[r2SCAN shifted to the HSE06 gap] Cu6OF11 (#1): calculated onset above band gap = 0.22 eV, onset of direct absorption at 10 per μm = 2.29 eV, direct absorption at 589 nm = 0.00 per μm, efficiency of an ideal solar cell 0.5 μm thick by direct absorption = 16.7 %
[r2SCAN+U] Sr3LaFe4O12 (#229): interband ε2 (0.5 eV) = 4.2, interband ε2 (0.75 eV) = 4.5, interband ε2 (1 eV) = 6.2, interband ε2 (1.25 eV) = 4.6, interband ε2 (1.5 eV) = 1.7, interband ε2 (2 eV) = 2.4